DFT results

bare W(110), full inhibitor layer of benzoic acid (bound by PhCOOH → C7H5O2* + ½ H2), 1.48 nm² cell, 2.0 molecules per nm² by r2SCAN+rVV10 → average O-W bond length to the surface 2.04 angstrom, average C-W bond length to the surface 2.44 angstrom, mean Bader charge of the largest adsorbed fragment of a molecule -2.21 e, change in cell dipole moment relative to the uninhibited surface, positive with the positive end outward 0.66 e Å